First-principles data

With PBE0, we obtain for rhombohedral BaCaNH (space group R3m) a computed least direct gap of 3.54 eV and a density of 4.07 g/cm³. With DFT-r2SCAN, we obtain for orthorhombic Nb3GeC (space group Cmcm) an energy of formation of -0.64 eV/atom.